Simulation summary

rutile TiO2 with 2 Pb for Ti and 2 O vacancies in 8 formula units, lowest arrangement found, stress-free, space group Cm, the ideal rutile cell's axes a ≤ b by PBEsol (remark: not checked against measurements; the rutile cell is probably only metastable; the rutile cell is partly reconstructed; the cell is polar, so this may be a frozen ferroelectric's response; undoped rutile TiO2 comes out much too soft; includes local shifts around the defects) → P_ion (formal charges) 40.6 μC/cm2
Al-doped rutile TiO2 with 2 Al replacing Ti and 1 O vacancy per 16 formula units, (101) film with 50% of its lattice mismatch to IrO2 taken up as strain, most stable arrangement identified, space group P1, axes as in ideal rutile by PBEsol (remark: not checked against measurements; the rutile cell can't hold a distortion that may lower it; functionals give different space groups; for one orientation of the dopants; the cell is polar, so this may be a frozen ferroelectric's response; undoped rutile TiO2 comes out much too soft; includes local shifts around the defects) → P_ion (formal charges) 9.6 μC/cm2
perovskite SrTiO3 supercell of 4 formula units with 1 Ti replaced by In and another 1 by Ta, most favorable arrangement found, cell and ions relaxed, space group P1, referred to pseudo-cubic axes a ≤ b ≤ c by PBEsol (remark: not checked against measurements; the cell is polar, so this may be a frozen ferroelectric's response; omits the quantum motion that keeps real SrTiO3 non-polar; includes local shifts around the defects) → P_ion (formal charges) 12.6 μC/cm2
RP-phase Sr3Ti2O7 with 1 Hf_Ti per 2 f.u., stress-free, space group C2, the ideal Ruddlesden-Popper cell's axes a ≤ b by PBEsol (remark: not checked against measurements; the cell is polar, so this may be a frozen ferroelectric's response; its symmetry isn't settled; includes local shifts around the defects) → P_ion (formal charges) 1.5 μC/cm2